## monoclinic Pt6Ni5Al (100) (C2/m, No. 12), 19.4 Å film
HSE06 hybrid DFT results
remark: doubtful
workfunction: 4.7 eV

## hexagonal NaZnP (P6_3/mmc, No. 194), Ga_Zn defect, 1 in 8
r²SCAN+D4 results
remark: doubtful: the moment doesn't fit the electron count, so bands are partly filled on this k-mesh
total spin magnetic moment of the cell: 0.630 Bohr magnetons
largest local magnetic moment (spin contribution): 0.095 Bohr magnetons

## tetragonal NbRu3Co2Al4 (110) (P4mm, No. 99), 4.2 Å film
DFT (PBEsol) results
magnetic moment per atom: 0.2 Bohr magnetons per atom

## rhombohedral CaSnO3 (R-3, No. 148), Cu_Ca defect, 1 in 8
HSEsol results
calculated energy of the lowest unoccupied state relative to the highest occupied state: 2.762 eV
total spin magnetic moment of the cell: 1 Bohr magnetons
largest local magnetic moment (spin contribution): 0.796 Bohr magnetons

## monoclinic Au2Ag7PdSn2 (Cm, No. 8)
MS-PBEl results
near-Fermi-level density of states (DOS, window half-width ≈ 0.4 eV): 0.286 states/eV per atom

## cubic Cs2TlMnCl6 (110) (Fm-3m, No. 225), 11.2 Å film
r²SCAN+rVV10 results
magnetic moment per atom: 0.4 Bohr magnetons per atom

## orthorhombic SrYAgSe3 (Cmcm, No. 63), S_Se defect (5-fold site), 1 in 18
DFT (PBEsol) results
ΔE_sub: -0.2 eV

## Cr2Cu2SbS6 (C2/m)
r²SCAN+rVV10 results
remark: doubtful: the gap is so narrow that the bands may be inverted
average electron effective mass: 2.25 m0

## chalcopyrite CuGaS2 (I-42d, No. 122), Fe_Ga defect, 1 in 8
HISS results
calculated largest gap near EF: 1.706 eV
calculated energy of the lowest unoccupied state relative to the highest occupied state: 1.706 eV
total spin magnetic moment of the cell: 5 Bohr magnetons
largest local magnetic moment (spin contribution): 3.942 Bohr magnetons
observed: undoped CuGaS2 (I-42d): band gap 2.33 eV

## monoclinic Pb2ZnO2Cl2 (C2/m, No. 12), two-dimensional crystal, 1 layer
r²SCAN+rVV10 results
ionization energy: 6.1 eV

## orthorhombic CaAl2Te4 (Cccm, No. 66)
HSE06 hybrid DFT results
calculated largest gap near EF: 2.124 eV
calculated energy of the lowest unoccupied state relative to the highest occupied state: 2.124 eV

## TiNbMoCo (Imm2), (010) surface, 8.5 Å film
AM05 results
calculated band gap: 0.0 eV